Simulation summary

Compound; Space group; System; Functional; Closest Cu···Cu contact [angstrom]; Shortest Cu–Ni distance [angstrom]; Shortest Cu–Si distance [angstrom]; Closest Ni···Ni contact [angstrom]; Shortest Ni–Si distance [angstrom]; Closest Si···Si contact [angstrom]
NiSi; Pnma; randomly placed Cu atoms on Ni sites, 3.1 per 100 lattice sites, or 6% of the Ni sites; DFT-PBEsol; 2.64; 2.60; 2.30; 2.60; 2.23; 2.56